[r²SCAN on r²SCAN+rVV10 geometries] bare β-Si3N4(0001), reacted Mo(CO)6 (split into C5MoO5 (on N and Si) and CO (on N and Si)), coverage 0.67 per nm² (remark: the surface is metastable, as it has a lower form; other products may be lower): shift of the vacuum level by the adsorbate (relative to the adsorbate-free surface) = 0.46 eV
[DFT (PBEsol)] Cl diffusion along the coincidence interface of Cu(111) with β-Si3N4(0001), 9:1 coincidence cell, rotation angle 0°, Si3N4 strained by -0.3% and -0.3% (remark: the same calculation in r2SCAN missed its lab check; an idealized interface): migration barrier of the pair of substitutional Cl and a vacancy on Cu sites (along [-101]) = 1.49 eV, migration barrier of the pair of substitutional Cl and a vacancy on Cu sites (along [1-21]) = 1.49 eV
[ωB97M-V/SMD//B3LYP-D4] reaction of aqueous HF2⁻ with Si(SiH3)3-Br (a cluster model of Si after halogen etching) that breaks the Si-Br bond, plus 2 explicit H2O, etchant conc. 1 M, proceeding associatively (remark: this method missed its lab check; rough, as its top isn't a saddle): gas-phase electronic part of the Gibbs energy barrier at 25 °C = -64.8 kJ/mol, continuum solvation part of the Gibbs energy barrier at 25 °C = 42.5 kJ/mol, zero-point part of the Gibbs energy barrier at 25 °C = 3.7 kJ/mol, thermal enthalpy part of the Gibbs energy barrier at 25 °C = 2.8 kJ/mol, entropic (-TΔS) part of the Gibbs energy barrier at 25 °C = 44.9 kJ/mol
[rev-vdW-DF2//r²SCAN+rVV10] InMe3 adsorbed on α-cristobalite SiO2(101) with 4.9 OCH3 per nm², molecular adsorption, coverage 0.61 nm⁻² (remark: not checked against measurements; at best metastable, as a reacted form is lower in r2SCAN+rVV10): adsorption energy (negative if bound) = -0.54 eV
[DFT (PBEsol)] supported Nb_3 cluster on 1L SnS2 (1T polytype), most stable structure found, including reactions with the surface (remark: the same calculation in r2SCAN+rVV10 missed its lab check; it reacts with the surface, and a lower structure may well be missing; the program warned about an electronic state): binding energy per atom against free atoms (positive if bound) = 8.05 eV
[DFT (PBEsol)] Sn substituting for Al at the Σ5 (310)[001] symmetric tilt grain boundary in IrAl with the CsCl structure, Γ = 1/0.85 atoms/nm² (remark: not checked against measurements): segregation energy from a substitutional site in bulk IrAl (negative if bound) (most stable site) = -1.88 eV
[PBEsol ΔSCF on r²SCAN+rVV10 geometries] clean Pt(111), Cl atom (bonded to 3 Pt of the surface) of reacted Si2Cl6 (split into Cl3Si (on Pt), Cl2Si (on Pt) and Cl (on Pt)), adsorbate coverage of 0.94 per nm² (remark: not checked against measurements; other products may be lower): core-level Cl 2p3/2 binding-energy shift (relative to Cl bonded to Si in gaseous Si2Cl6, after adding the adsorbate-free surface's work function) = -2.11 eV
[DFT (r2SCAN)] one additional O atom incorporated in an amorphous Ru50Ti50 matrix, one cell, deepest site, neighbors: Ti (1.92 Å), Ti (1.98 Å), Ti (2.06 Å), Ti (2.09 Å), ZPE excluded (remark: not checked against measurements; a learned potential made the glass): solution energy at the most stable site (per atom, from triplet O2 gas) = -4.18 eV
[HSE06 on r²SCAN geometries] SiC (space group F-43m), Ge on Si's site at the C core of the 90° Shockley partial, Burgers vector 1/6⟨112⟩, line along ⟨110⟩, glide plane (111), core structure: glide set, with the double-period reconstruction, one defect per 12.3 Å of line (remark: not checked against measurements): most stable charge state (at the core, Fermi level at mid-gap) = 0.00 e, most stable charge state (in the bulk, Fermi level at mid-gap) = 0.00 e
[r²SCAN-D4//ωB97X-D3(BJ)] gas-phase conversion of WH2Cl4 to WH3Cl3 via protonolysis by H2 with release of HCl (remark: the same calculation in ωB97M-V missed its lab check on transition metals' reaction enthalpies): reaction enthalpy at 298 K = 46.0 kJ/mol
[LAK with a full core hole on r²SCAN geometries] Ga-Zn-O in the amorphous phase (Ga:Zn at. ratio 5:1), O atom (neighbours Ga at 1.80 Å (which has 4 O), Ga at 1.84 Å (3 O); 2.34 Å from the defect) at an O vacancy (charge 0; the missing O was bonded to 3 Ga; nearest metals Ga at 1.2 Å, Ga at 1.7 Å, Ga at 2.6 Å, Ga at 3.1 Å and Ga at 3.1 Å) (remark: such values missed their lab check; a learned potential made the glass; includes a lasting rearrangement of the glass): shift of the onset of the O K-edge absorption (relative to the same atom without the defect) = -1.14 eV, shift of the centroid of the O K-edge absorption (relative to the same atom without the defect) = -0.52 eV
[HISS + transition-state theory with a kT/h prefactor] an O vacancy near the interface of GeO2 on Ge(001), 1.9 Å into the amorphous GeO2 from interface 1, total charge 0, reaction: Ge-Ge + HF → Ge-F + H-Ge (remark: one path at one site in one model; not checked against measurements): log10 of the zero-point-corrected forward rate per second (at 125 °C) = -10.8, log10 of the zero-point-corrected forward rate per second (at 400 °C) = -0.9